Calculations on AlN (P63mc) (wurtzite structure, in uniaxial strain normal to (10-10), lateral lattice held) with r²SCAN yield a dilatation at 1.2% applied strain in tension of 1.2 %, a dilatation at 3% applied strain in tension of 3.0 %, a dilatation at 6% applied strain in tension of 6.0 %, a dilatation at 9% applied strain in tension of 9.0 %, a dilatation at 12% applied strain in tension of 12.0 % and a dilatation at 15% applied strain in tension of 15.0 %.

With r²SCAN, we obtain for GaN (P63mc) (wurtzite structure, in uniaxial strain normal to (0001), lateral lattice held) a dilatation at 15% applied strain in tension of 15.0 %.

With r²SCAN, we obtain for an ordered alloy with Sb on 1 of 8 As sites in GaAs (F-43m) (Ga8As7Sb (F-43m), uncharged cell, pure shear stress on (111) along [11-2], other stresses zero) a relative volume change at 1.4% shear strain of 0.0 %, a relative volume change at 3.5% shear strain of 0.0 %, a relative volume change at 7% shear strain of -0.1 %, a relative volume change at 10.5% shear strain of -0.2 %, a relative volume change at 14% shear strain of -0.3 % and a relative volume change at 17.5% shear strain of -0.5 %.

With r²SCAN, we obtain for TiN (Fm-3m) (relaxed [111] tensile loading at a fixed hydrostatic pressure of −2 GPa, stress and strain measured from equilibrium at that pressure) (remark: past the first instability in r2SCAN) a dilatation at 30% applied strain in tension of 21.1 %, a dilatation at 32.5% applied strain in tension of 23.3 %, a dilatation at 35% applied strain in tension of 25.6 %, a dilatation at 37.5% applied strain in tension of 27.9 %, a dilatation at 40% applied strain in tension of 30.2 % and a dilatation at 42.5% applied strain in tension of 32.3 %.

With r²SCAN, we obtain for Si (Fd-3m) (under a constant hydrostatic pressure of 4 GPa, in tension along [100], other stresses relaxed, stress and strain counted from the hydrostatic state) a dilatation at 1% applied strain in tension of 0.4 %, a dilatation at 2.5% applied strain in tension of 1.0 %, a dilatation at 5% applied strain in tension of 2.2 %, a dilatation at 7.5% applied strain in tension of 3.4 %, a dilatation at 10% applied strain in tension of 4.7 % and a dilatation at 12.5% applied strain in tension of 6.0 %.

Calculations on NiAl (Pm-3m) (stretched along [111] with all other stress components relaxed to a constant 8 GPa hydrostatic pressure, stress and strain in excess of their hydrostatic values) with r²SCAN (remark: past the first instability in r2SCAN) yield a dilatation at 15% applied strain in tension of 8.0 %, a dilatation at 17.5% applied strain in tension of 9.1 %, a dilatation at 20% applied strain in tension of 10.3 %, a dilatation at 22.5% applied strain in tension of 11.4 %, a dilatation at 25% applied strain in tension of 12.6 % and a dilatation at 27.5% applied strain in tension of 13.7 %.

Calculations on C (Fd-3m) (in shear on (111) along [-1-12], other stresses relaxed) with r²SCAN yield a relative volume change at 1.4% shear strain of 0.0 %, a relative volume change at 3.5% shear strain of 0.0 %, a relative volume change at 7% shear strain of 0.2 %, a relative volume change at 10.5% shear strain of 0.4 %, a relative volume change at 14% shear strain of 0.7 % and a relative volume change at 17.5% shear strain of 1.2 %.

Calculations on SiC (P63mc) (4H structure, (0001) plane under equal biaxial tensile strain, unconstrained out of plane) with r²SCAN yield a change in volume when biaxially strained by 0.8% of 1.5 %, a change in volume when biaxially strained by 2% of 3.7 %, a change in volume when biaxially strained by 4% of 7.5 %, a change in volume when biaxially strained by 6% of 11.4 %, a change in volume when biaxially strained by 8% of 15.3 % and a change in volume when biaxially strained by 10% of 19.4 %.

Calculations on WSi2 (I4/mmm) (C11b, tension ∥ [001], all other σij = 0) with r²SCAN yield a dilatation at 1% applied strain in tension of 0.7 %, a dilatation at 2.5% applied strain in tension of 1.6 %, a dilatation at 5% applied strain in tension of 3.3 % and a dilatation at 7.5% applied strain in tension of 4.9 %.

Calculations on RuAl (Pm-3m) (stretched along [111] with all other stress components relaxed to a constant 8 GPa hydrostatic pressure, stress and strain in excess of their hydrostatic values) with r²SCAN (remark: run without spin, though a magnetic state lies lower at the highest stress; past the first instability in r2SCAN) yield a dilatation at 30% applied strain in tension of 11.3 %.

Calculations on Al (Fm-3m) (relaxed [100] tensile loading at a fixed hydrostatic pressure of −2 GPa, stress and strain measured from equilibrium at that pressure) with r²SCAN yield a dilatation at 15% applied strain in tension of 8.3 % and a dilatation at 17.5% applied strain in tension of 10.0 %.

Calculations on W (Im-3m) (under uniaxial strain perpendicular to (111), in-plane lattice parameters fixed) with r²SCAN yield a dilatation at 18% applied strain in tension of 18.0 %, a dilatation at 21% applied strain in tension of 21.0 %, a dilatation at 24% applied strain in tension of 24.0 %, a dilatation at 27% applied strain in tension of 27.0 %, a dilatation at 30% applied strain in tension of 30.0 % and a dilatation at 33% applied strain in tension of 33.0 %.

With r²SCAN, we obtain for Ir (Fm-3m) (stretched along [111] with all other stress components relaxed to a constant 4 GPa hydrostatic pressure, stress and strain in excess of their hydrostatic values) a dilatation at 1% applied strain in tension of 0.6 %, a dilatation at 2.5% applied strain in tension of 1.5 %, a dilatation at 5% applied strain in tension of 3.2 % and a dilatation at 7.5% applied strain in tension of 4.9 %.